We ran r2SCAN+rVV10 on the band of the O-H stretch of weakly hydrogen-bonded OH bonded to Si (one mode per cell) at the reacting site before the step O-Ru(C5H5)(CO)2* + H2O → O-Ru(OH)(CO)2* + CpH (earlier: RuCpEt(CO)2 binds at O-H and loses Et as C2H6) on α-cristobalite SiO2(101) with 4.9 single silanols per nm² (1.6 nm² cell) (remark: such values missed their lab check in r2SCAN+rVV10) and found that its harmonic wavenumber is 3824 cm^-1 and its harmonic frequency with H replaced by D is 2784 cm^-1. We ran r²SCAN on B_Si associated with H near the interface between SiO$_{2}$ and Si(001), model 2 (0.6 Å into the amorphous SiO2 from interface 1) (remark: one site in one model; shallow levels aren't counted) and found that its stable defect charge state q from VBM to CBM of Si is 0.00 e. We ran r2SCAN with HSE06 band edges on Pt$_\text{Pb}$ in macedonite (lead titanate) (remark: a charge may not be stable) and found that its zero-phonon line (ZPL) for electron capture at q = +1 is 2.79 eV, its structural relaxation energy after a defect of charge +1 captures an electron is 0.88 eV, its mean phonon energy ħω for electron capture at q = +1 is 67 meV, its lower bound on the Huang–Rhys factor S for electron capture in charge state +1 is 13.2, its classical barrier for nonradiative electron capture in the +1 charge state is 1.04 eV and its PL FWHM (300 K, electron capture, initial charge +1) is 0.62 eV. When a Si atom (bonded to 4 O at 1.58 to 1.81 Å; 3.9 Å from the defect's centre; 3.0 Å into the amorphous SiO2 from the interface) at an O vacancy (charge +1; spin moment 1 μB; 4.6 Å into the amorphous SiO2 from the interface) in a stack of SiO2 on 4H-SiC(1-100) is calculated with PBEsol ΔSCF on HSE06 geometries (remark: atoms' shifts narrowly missed their lab check; one small model of the interface; the mean of any spin-split line; atoms move off their sites; the frozen core made Si's shifts 12% too large in test molecules; includes this model's interface dipole; not converged with the cell's size), the Si 2p core-level shift relative to the mean binding energy inside defect-free 4H-SiC is 3.31 eV. We ran r2SCAN+rVV10 on a free-standing brookite TiO$_{2}$ nanosheet with (001) faces and 6 cation layers (indexed on a 9.2 × 5.4 × 5.1 Å cell, with 1 × (3 O replaced by 2 N) on each face per 50 Å² cell) (remark: not checked against measurements) and found that its deviation of the cation interplanar spacing d_1,2 from its bulk value (planes indexed from the surface, averaged over the two film surfaces) is -8.8 %, its deviation of the cation interplanar spacing d_2,3 from its bulk value (planes indexed from the surface, averaged over the two film surfaces) is 2.1 % and its deviation of the cation interplanar spacing d_3,4 from its bulk value (planes indexed from the surface, averaged over the two film surfaces) is 0.1 %. When cleavage on the (01-12) plane of magnesium (Mg) (space group P6$_{3}$/mmc) (cut between atomic planes 0.63 Å apart) is calculated with r²SCAN, the energy per unit area to pull the two half-crystals rigidly apart by 0.15 Å is 0.028 J/m², the energy per unit area to pull the two half-crystals rigidly apart by 0.3 Å is 0.099 J/m², the energy per unit area to pull the two half-crystals rigidly apart by 0.45 Å is 0.200 J/m², the energy per unit area to pull the two half-crystals rigidly apart by 0.6 Å is 0.318 J/m², the energy per unit area to pull the two half-crystals rigidly apart by 0.8 Å is 0.487 J/m² and the energy per unit area to pull the two half-crystals rigidly apart by 1.05 Å is 0.694 J/m². We ran PBEsol on HSE06 geometries on Ti$_\text{Al}$ in 2H-aluminum nitride (charge 0, spin 1/2, about Cs symmetry, nucleus: Ti with 4 N at 1.96 to 2.06 Å, part of the defect and with the most spin) (remark: transition-metal guests' couplings missed their lab check; the orbital term is left out, and may be large) and found that its axial component of the ⁴⁷Ti hyperfine tensor, (A∥ − a$_{iso}$)/2 is 13.8 MHz. We ran r2SCAN molecular dynamics on the recoil ejection of Cl from the surface of reconstructed OH-terminated amorphous InGaZnO$_{4}$ surface with 3.4 HCl/nm² added (kick along the outward normal to the Cl atom, which has 1 Cl-Zn bond to the surface and is outermost, 1.16 nm² cell at 0 K) (remark: not checked against measurements; the fragment may still share charge with the slab where its flight was stopped; a learned potential made the glass) and found that its estimated residual outward kinetic energy of Cl after escape, for a recoil energy of 5.656 eV is 0.14 eV.